Cr replacing Ti in rutile (titanium dioxide) (charge -1, spin 3/2, about D2h symmetry, nucleus: Ti with 6 O at 1.89 to 2.00 Å, 2.91 Å from the atom with the most spin, mean of 2 alike) was studied in PBEsol on HSE06 geometries (remark: not checked against measurements), where its CQ(⁴⁷Ti) equals -15.3 MHz.